Relaxed structures from a DFT study of the aqueous cleavage of the Al-N bond of AlF2(H2O)-NHAl(OH)2(H2O) (a cluster model of AlN) by H3PO4; 3 further explicit waters

They can include metastable forms and fragments. Learned potentials proposed many of the starting structures.

The reactants' complex (2 Al, 2 F, 16 H, 1 N, 11 O and 1 P atoms, singlet), relaxed in B3LYP-D4 in a continuum of water:
33
pbc="F F F"
O 0.126 2.013 -1.363
Al 0.07 1.824 0.553
O -0.125 3.55 0.762
O -1.448 0.79 0.424
N 1.765 0.916 0.507
Al 1.805 -1.001 0.747
O 0.293 -2.032 0.513
F 3.319 -1.75 1.06
F 1.354 -0.813 2.475
O -1.611 -1.471 -3.895
P -1.106 -1.044 -2.416
O -2.195 -0.191 -1.774
O -0.85 -2.372 -1.722
O 0.197 -0.23 -2.576
O 0.088 1.443 2.505
O -1.789 -1.317 2.09
O 2.093 -1.268 -1.17
H -1.863 -0.713 -4.449
H -0.187 3.883 1.666
H -1.631 0.095 1.106
H -1.773 0.413 -0.492
H 2.34 1.315 1.258
H -0.44 -1.884 1.162
H -0.15 -2.207 -0.409
H 2.252 1.167 -0.358
H -0.54 2.589 -1.769
H 0.147 1.138 -1.907
H -0.734 1.529 3.013
H 0.483 0.553 2.714
H -1.633 -1.216 3.043
H -2.618 -1.817 2.011
H 1.394 -0.861 -1.794
H 2.967 -1.029 -1.515

The products' complex (2 Al, 2 F, 16 H, 1 N, 11 O and 1 P atoms, singlet), relaxed in B3LYP-D4 in a continuum of water:
33
pbc="F F F"
O 0.47 -4.088 1.192
Al 0.492 -2.411 0.743
O 1.768 -1.426 1.454
O 0.502 -2.102 -1.004
N -1.2 -1.746 1.421
Al -0.524 1.964 1.221
O 1.142 2.465 1.007
F -1.558 3.306 1.425
F -0.728 0.929 2.564
O -1.492 -0.682 -1.921
P -1.353 0.866 -1.651
O -0.124 1.391 -2.499
O -0.987 1.005 -0.163
O -2.587 1.575 -2.077
O 2.743 0.616 0.387
O 1.998 -0.114 -2.004
O -3.826 3.255 -0.253
H 1.228 -4.648 0.974
H 1.926 -1.48 2.407
H 1.525 -0.939 -1.697
H 0.557 -2.891 -1.565
H -1.893 -1.61 0.678
H 1.523 3.123 1.605
H -1.62 -2.391 2.1
H -0.731 -1.253 -1.57
H 0.727 0.877 -2.36
H 2.122 1.41 0.645
H 2.579 0.424 -0.589
H 2.359 -0.231 0.876
H 2.599 -0.374 -2.718
H -1.098 -0.836 1.895
H -3.428 2.655 -0.924
H -3.111 3.36 0.401

An intermediate (2 Al, 2 F, 16 H, 1 N, 11 O and 1 P atoms, singlet), relaxed in B3LYP-D4 in a continuum of water:
33
pbc="F F F"
O 0.969 -3.725 1.906
Al 0.535 -2.266 1.065
O 1.121 -2.333 -0.6
O -1.203 -1.87 1.177
N 1.35 -0.671 1.737
Al 0.711 1.001 1.02
O -0.924 0.601 2.129
F 0.687 2.573 1.751
F 2.249 1.28 0.147
O -2.612 1.646 -0.455
P -1.567 0.722 -1.201
O -2.102 -0.744 -0.983
O -0.214 0.874 -0.5
O -1.501 1.007 -2.667
O -1.63 3.722 0.804
O 0.914 0.385 -3.692
O 2.336 -0.482 -1.742
H 0.589 -3.89 2.779
H 0.943 -3.101 -1.159
H 0.792 -0.293 -4.375
H -1.809 -2.539 1.525
H 1.227 -0.676 2.756
H -1.674 1.211 2.044
H -1.266 -0.311 1.919
H -2.226 2.47 -0.01
H -1.804 -1.196 -0.122
H -0.761 3.444 1.165
H -1.438 4.472 0.219
H 1.82 -1.287 -1.281
H -0.002 0.603 -3.364
H 2.362 -0.734 1.591
H 1.759 -0.143 -2.526
H 2.369 0.251 -1.058

An intermediate (2 Al, 2 F, 16 H, 1 N, 11 O and 1 P atoms, singlet), relaxed in B3LYP-D4 in a continuum of water:
33
pbc="F F F"
O 1.711 -3.025 1.789
Al 1.012 -1.727 0.883
O 1.439 -1.809 -0.883
O -0.746 -1.546 0.988
N 1.699 -0.066 1.479
Al 0.85 1.545 0.799
O -0.692 0.986 1.937
F 2.321 1.976 -0.125
F 0.771 3.065 1.606
O -2.509 2.003 -1.118
P -1.354 0.989 -1.517
O -1.855 -0.455 -1.077
O -0.107 1.321 -0.698
O -1.18 1.039 -2.99
O 2.864 0.08 -1.891
O -2.93 2.445 1.493
O -0.482 -2.448 -2.516
H 1.517 -3.941 1.55
H -2.908 3.382 1.749
H -3.768 2.099 1.841
H -1.279 -2.269 1.348
H 1.638 -0.065 2.504
H -1.512 1.533 1.848
H -0.955 0.051 1.751
H -2.667 2.148 -0.145
H -1.447 -0.857 -0.235
H 3.812 -0.118 -1.871
H 2.736 0.838 -1.266
H 2.024 -1.081 -1.3
H 0.727 -2.072 -1.558
H 2.703 -0.018 1.274
H -0.3 -2.226 -3.442
H -1.131 -1.778 -2.211

An intermediate (2 Al, 2 F, 16 H, 1 N, 11 O and 1 P atoms, singlet), relaxed in B3LYP-D4 in a continuum of water:
33
pbc="F F F"
O -1.003 -0.439 2.276
Al 0.708 -1.121 2.125
O 1.004 -2.313 3.354
O 1.74 0.281 2.374
N 0.743 -1.778 0.361
Al -0.427 -0.948 -1.04
O -1.606 -0.267 -2.471
F 0.934 -0.842 -2.206
F -1.891 -1.185 -0.023
O 0.438 3.095 -1.29
P 0.873 1.886 -0.528
O -0.173 0.783 -0.405
O 2.176 1.214 -1.169
O 1.321 2.322 0.921
O -0.831 -2.76 -1.816
O -1.189 2.207 -3.29
O -1.15 2.145 2.548
H -1.085 0.564 2.422
H 0.621 -3.194 3.257
H 2.664 0.141 2.623
H 1.921 0.399 -1.678
H 1.706 -1.722 0.015
H -2.553 -0.32 -2.265
H -1.439 0.673 -2.793
H 0.545 -2.784 0.383
H 1.555 1.518 1.527
H -1.539 -0.666 1.464
H -0.099 -3.24 -2.239
H -1.287 -3.401 -1.247
H -0.587 2.608 -2.612
H -0.352 2.461 2.081
H -0.693 2.235 -4.122
H -1.046 2.449 3.463

The products' complex (2 Al, 2 F, 16 H, 1 N, 11 O and 1 P atoms, singlet), relaxed in B3LYP-D4 in a continuum of water:
33
pbc="F F F"
O 0.608 -3.555 0.749
Al 0.188 -1.966 0.217
O 1.374 -0.846 0.982
O 0.181 -1.672 -1.52
N -1.535 -1.435 0.903
Al -1.005 2.199 0.897
O -1.197 1.103 2.23
F -2.176 3.433 0.937
F 0.548 2.934 0.87
O -1.911 -0.307 -2.354
P -1.765 1.235 -2.025
O -0.658 1.812 -3.005
O -1.179 1.299 -0.603
O -3.049 1.938 -2.252
O 2.4 1.183 -0.13
O 1.551 0.411 -2.601
O 1.09 -0.076 3.485
H 0.043 -4.303 0.512
H 1.296 -0.612 1.955
H 1.137 -0.421 -2.25
H 0.322 -2.447 -2.084
H -1.928 -2.129 1.548
H -0.415 0.823 2.741
H -1.485 -0.529 1.418
H -1.124 -0.869 -2.067
H 0.228 1.344 -2.927
H 1.82 1.918 0.162
H 2.192 1.04 -1.084
H 1.795 -0.025 0.503
H 2.115 0.15 -3.345
H -2.224 -1.305 0.155
H 0.926 -0.767 4.148
H 1.834 0.443 3.833

The products' complex (2 Al, 2 F, 16 H, 1 N, 11 O and 1 P atoms, singlet), relaxed in B3LYP-D4 in a continuum of water:
33
pbc="F F F"
O -2.07 1.983 2.193
Al 0.955 -2.867 0.214
O 1.257 -4.554 0.527
O 1.272 -1.809 1.583
N -0.916 -2.575 -0.195
Al -0.931 1.216 0.752
O 0.313 0.518 2.067
F -1.971 -0.218 0.9
F -0.12 2.801 0.772
O 0.502 -0.73 -2.755
P 0.316 0.675 -2.086
O 1.712 1.389 -2.33
O 0.135 0.501 -0.576
O -0.82 1.416 -2.735
O 1.727 -2.406 -1.303
O -2.209 1.96 -0.575
O 1.878 3.513 -0.801
H -1.722 2.725 2.713
H 1.018 -4.914 1.392
H -1.829 1.831 -1.498
H 1.944 -2.071 2.228
H -1.288 -1.687 0.194
H 0.019 0.526 2.991
H -1.086 -2.545 -1.206
H -2.506 1.377 2.815
H 1.818 2.238 -1.79
H 0.694 -0.414 1.885
H 2.689 -2.312 -1.336
H 1.043 -1.409 -2.192
H -3.074 1.521 -0.574
H -1.509 -3.327 0.172
H 1.125 3.316 -0.189
H 1.632 4.332 -1.257
